Computed values

- Pt5SSe4Te5 (No. 156), neutral Vac_Te (site 4 of 5), cell size N_atoms = 45: r2SCAN+rVV10 density of states within about 0.4 eV of the Fermi energy 0.335 states/eV per atom
- PdSi2Zr2 (No. 127), neutral Si_i, cell size N_atoms = 40: MS0 density of states within about 0.4 eV of the Fermi energy 0.338 states/eV per atom
- delafossite CoO2Pt, Au_Co, 1 of 7 replaced: r2SCAN+rVV10 density of states within about 0.4 eV of the Fermi energy 0.216 states/eV per atom, spin polarisation of the electronic states near the Fermi level 19.32 %, total magnetization of the cell 2.018 μ_B, largest atomic spin magnetic moment 0.790 μ_B
- AlRu6Ti5 (No. 71): HSE06 hybrid DFT density of states within about 0.4 eV of the Fermi energy 0.226 states/eV per atom
- Al5FeMn4 (No. 123), neutral Vac_Mn (site 2 of 2), cell size N_atoms = 40: BEEF-vdW density of states within about 0.4 eV of the Fermi energy 0.786 states/eV per atom, spin polarisation of the electronic states near the Fermi level -36.68 %, total magnetization of the cell 34.32 μ_B, largest atomic spin magnetic moment 2.386 μ_B
- LuAuAl (P31m), Y substituting for Lu, 1 in 9: BEEF-vdW density of states within about 0.4 eV of the Fermi energy 0.494 states/eV per atom
- Cr4SbSe8 (R-3m), S substituting for Se (3-fold site), 1 in 16: r2SCAN meta-GGA density of states within about 0.4 eV of the Fermi energy 0.348 states/eV per atom, spin polarisation of the electronic states near the Fermi level 77.86 %, total magnetization of the cell 22.16 μ_B, largest atomic spin magnetic moment 3.258 μ_B
- CrV5 (No. 65): DFT (PBEsol) density of states within about 0.4 eV of the Fermi energy 1.413 states/eV per atom
- WSi4C5 (R3m), P substituting for C (site 1 of 5), 6.67% P: GFN1-xTB (tight binding) (remark: doubtful: this method may have relaxed the cell to another structure than the given one) density of states within about 0.4 eV of the Fermi energy 0.156 states/eV per atom
- Ba2Ge4Rh5 (No. 69), neutral Ba_i, cell size N_atoms = 33: HSE06 hybrid DFT density of states within about 0.4 eV of the Fermi energy 0.258 states/eV per atom
- N7NbTi2Zr4 (No. 166), Sc_Zr (site 2 of 2), 25% Sc substitution: GAM density of states within about 0.4 eV of the Fermi energy 0.376 states/eV per atom
- Co4HfZn8 (No. 12), neutral H_i, cell size N_atoms = 26: DFT (PBEsol) density of states within about 0.4 eV of the Fermi energy 0.703 states/eV per atom, spin polarisation of the electronic states near the Fermi level -30.88 %, total magnetization of the cell 6.941 μ_B, largest atomic spin magnetic moment 1.010 μ_B
- AsMgRu (No. 129): HSE06 hybrid DFT density of states within about 0.4 eV of the Fermi energy 0.385 states/eV per atom
- InOSr3 (No. 221), neutral Vac_Sr, cell size N_atoms = 40: r2SCAN+D4 density of states within about 0.4 eV of the Fermi energy 0.671 states/eV per atom
- Hf2Ta3VC6 (P3m1), neutral Ta vacancy (site 2 of 3), 48-atom cell: HISS density of states within about 0.4 eV of the Fermi energy 0.176 states/eV per atom
- RuSi3Sr (No. 107), neutral Si_Ru, cell size N_atoms = 25: r2SCAN meta-GGA density of states within about 0.4 eV of the Fermi energy 0.374 states/eV per atom
- Ag4Au5In2 (No. 55): HSE06 hybrid DFT density of states within about 0.4 eV of the Fermi energy 0.240 states/eV per atom
- full-Heusler AlCo2Fe, Ge_Co, 1 of 16 replaced: DFT (PBEsol) density of states within about 0.4 eV of the Fermi energy 0.600 states/eV per atom, spin polarisation of the electronic states near the Fermi level -33.47 %, total magnetization of the cell 39.74 μ_B, largest atomic spin magnetic moment 2.765 μ_B
- L12 Rh3Ta: MVS density of states within about 0.4 eV of the Fermi energy 0.656 states/eV per atom
- Zr7C2N5 (P-1), S substituting for N (site 1 of 3), 1 in 10: DFT (PBEsol) density of states within about 0.4 eV of the Fermi energy 0.302 states/eV per atom
- GaIr2 (No. 10), neutral Vac_Ir (next to 2 Ga and 10 Ir), cell size N_atoms = 24: r2SCAN+SOC density of states within about 0.4 eV of the Fermi energy 0.602 states/eV per atom
- MnSbTe (P21/c): DFT (PBEsol) density of states within about 0.4 eV of the Fermi energy 0.651 states/eV per atom, spin polarisation of the electronic states near the Fermi level -56.53 %, largest atomic spin magnetic moment 1.633 μ_B
- Co2AlSi2 (P-3m1), Mg substituting for Si, 8.33% Mg: DFT (PBEsol) density of states within about 0.4 eV of the Fermi energy 0.444 states/eV per atom
- Ag4LaMg8 (No. 139), Pb_Ag, 6.25% Pb substitution: DFT-LDA density of states within about 0.4 eV of the Fermi energy 0.468 states/eV per atom